Simulation summary

Formula  Functional  Remark  Barrier height from the adsorbed reactant to the transition state [eV]
cyclo[C(CH(CH3)2)CHCHC(CH3)(O)CHCH]_ad → cyclo[C(C(CH3)2)CHCHC(CH3)(O)CHCH]_ad + H_ad on the (10-11) surface of Ru  optB88-vdW//rev-vdW-DF2  the same calculation in rev-vdW-DF2 missed its lab check  0.28
AlClI* dissociation to AlI* + Cl* on the Al3Sc(111) surface exposing both Al and Sc  optB88-vdW//rev-vdW-DF2  the same calculation in rev-vdW-DF2 missed its lab check  0.21